First-principles data

| formula | case | theory | remark | result |
|---|---|---|---|---|
| β-Si3N4(0001) with 6.0 OH and 6.0 NH per nm² | reaction O-H* + Mo(NtBu)2(NMe2)2 → O-Mo(NtBu)(NHtBu)(NMe2)2* (Mo(NtBu)2(NMe2)2 = bis(tert-butylimido)bis(dimethylamido)molybdenum), 1.50 nm² cell | r2SCAN+rVV10 | the slab has a lower form | dTS(H–N) of the bond formed in the reaction 1.20 Å; dTS(Mo–O) of the bond formed in the reaction 2.98 Å; dTS(O–H) of the bond cleaved in the reaction 1.34 Å; lower bound on the imaginary frequency of the transition state 717 cm-1 |
| α-cristobalite SiO2(101) with 4.9 single silanols per nm² | reaction O-Hf(NEtMe)2(OH)* + H2O → O-Hf(NEtMe)(OH)2* + HNEtMe (co-reactant's ligand exchange; following O-H* + Hf(NEtMe)4 → O-Hf(NEtMe)3* + HNEtMe and then O-Hf(NEtMe)3* + H2O → O-Hf(NEtMe)2(OH)* + HNEtMe; the grafted Hf is bonded to one O and one OH of the surface), 1.63 nm² cell | r2SCAN+rVV10 | - | d(H–N) at the TS (bond formed) 1.41 Å; d(Hf–O) at the TS (bond formed) 2.33 Å; TS bond length of the O–H bond that is cleaved 1.15 Å; TS bond length of the Hf–N bond that is cleaved 2.17 Å; lower bound on the imaginary frequency of the transition state 730 cm-1 |
| bare TiN(100) | reaction APTES → C9H22NO3Si* + H* (by C-H scission, with the H going to the surface's N; APTES = (3-aminopropyl)triethoxysilane), 1.16 nm² cell | r2SCAN+rVV10 | crowded by its periodic images | dTS(H–N) of the bond formed in the reaction 1.28 Å; dTS(C–H) of the bond cleaved in the reaction 1.63 Å; lower bound on the imaginary frequency of the transition state 1365 cm-1 |
| Si(100) (2×1) surface with two H per dimer, one on each dimer atom | reaction Si-H* + Hf(NEtMe)4 → Si-Hf(NEtMe)3* + HNEtMe (ligand exchange on a hydrogen-ended surface), 1.18 nm² slab cell | r2SCAN+rVV10 | crowded by its periodic images | d(H–N) at the TS (bond formed) 1.31 Å; d(Hf–Si) at the TS (bond formed) 4.38 Å; TS bond length of the Si–H bond that is cleaved 1.84 Å; TS bond length of the Hf–N bond that is cleaved 2.18 Å; lower bound on the imaginary frequency of the transition state 926 cm-1 |